Simulation summary

According to TASK, KRbAg$_2$O$_4$ (Amm2) (remark: doubtful) has an orientationally averaged effective hole mass (harmonic average) of 3.604 m0. At the PBEsol+D3(BJ) level, NaTlS (P3m1) shows an orientationally averaged effective hole mass (harmonic average) of 0.657 m0, a Voigt–Reuss–Hill shear modulus of 11.12 GPa, a Young's modulus (Voigt–Reuss–Hill average) of 29.22 GPa, an elastic stiffness c11 of 42.74 GPa and an elastic stiffness c12 of 16.72 GPa. At the HSE06 hybrid DFT level, InGa$_3$As$_2$Sb$_2$ (Pm) shows an orientationally averaged effective hole mass (harmonic average) of 0.092 m0. According to MS2, In2Ga2AlAs5 (R3m) (remark: doubtful: the gap is so narrow that the bands may be inverted) has an orientationally averaged effective hole mass (harmonic average) of 0.080 m0. According to r2SCAN meta-GGA, BaCaF$_4$ (Cmc2$_1$) (remark: doubtful) has an orientationally averaged effective hole mass (harmonic average) of 5.047 m0. According to DFT (PBEsol), LuIn$_2$GaN$_4$ (P3m1) has an orientationally averaged effective hole mass (harmonic average) of 0.592 m0, a Voigt–Reuss–Hill shear modulus of 51.43 GPa, a Young's modulus (Voigt–Reuss–Hill average) of 137.5 GPa, an elastic stiffness c11 of 218.3 GPa and an elastic stiffness c12 of 102.5 GPa. According to DFT (PBEsol), Be4SiC3N8 (C2) has an orientationally averaged effective hole mass (harmonic average) of 1.708 m0, a Voigt–Reuss–Hill shear modulus of 29.91 GPa, a Young's modulus (Voigt–Reuss–Hill average) of 82.17 GPa, a highest phonon frequency at q = 0 for the cell used in the calculation of 2252 1/cm, a Poisson's ratio (Hill) of 0.373 and a longitudinal sound speed in the polycrystalline material of 8.128 km s⁻¹. At the WC level, Y$_2$In$_2$AlN$_5$ (R$\bar{3}$m) shows an orientationally averaged effective hole mass (harmonic average) of 0.625 m0. At the WC level, Sr2OIBr (Ima2) (remark: doubtful) shows an orientationally averaged effective hole mass (harmonic average) of 1.118 m0. According to r2SCAN meta-GGA, BaSe2Te (Cc) (remark: doubtful: it relaxed to a cell whose proportions differ from the given one's by over 8%) has an orientationally averaged effective hole mass (harmonic average) of 0.823 m0, a Voigt–Reuss–Hill shear modulus of 8.35 GPa, a Young's modulus (Voigt–Reuss–Hill average) of 21.88 GPa, a Poisson's ratio (Hill) of 0.311 and a longitudinal sound speed in the polycrystalline material of 2.575 km s⁻¹. At the MVS level, Cu$_2$Al$_2$S$_3$Te (C2) shows an orientationally averaged effective hole mass (harmonic average) of 0.641 m0. At the BLYP level, Cs$_2$CaCd$_2$S$_4$ (C2/m) shows an orientationally averaged effective hole mass (harmonic average) of 0.885 m0. According to DFT (PBEsol), Sr3La2O5Te (P4/mmm) has an orientationally averaged effective hole mass (harmonic average) of 0.773 m0, an elastic stiffness c11 of 74.65 GPa, an elastic stiffness c12 of 77.16 GPa, an elastic stiffness c13 of 47.86 GPa and an elastic stiffness c33 of 91.03 GPa. At the DFT (PBEsol) level, CaMgSi$_2$P$_4$ (I$\bar{4}$) shows an orientationally averaged effective hole mass (harmonic average) of 0.498 m0 and a highest phonon frequency at q = 0 for the cell used in the calculation of 512.4 1/cm. At the AM05 level, Cd3Al3SbAs2Se3 (Cm) shows an orientationally averaged effective hole mass (harmonic average) of 0.200 m0. According to DFT (PBEsol), NaSr2LiCl6 (R3) has an orientationally averaged effective hole mass (harmonic average) of 1.450 m0, a Voigt–Reuss–Hill shear modulus of 9.43 GPa, a Young's modulus (Voigt–Reuss–Hill average) of 24.67 GPa, an elastic stiffness c11 of 36.69 GPa and an elastic stiffness c12 of 19.69 GPa.